DFT results

1. CuTeSeCl (space group P21/c): r2SCAN+rVV10 hole mass 4° off the a-axis 1.7 m0, effective mass of holes in the b direction 1.8 m0, m_h at 4° to the (001) plane normal 5.6 m0
2. MnF4 (space group P2_1/c, monoclinic): r2SCAN+U+rVV10 effective mass of holes in a direction inclined at 18° to [10−1] 21 m0, effective mass of holes in the b direction 34 m0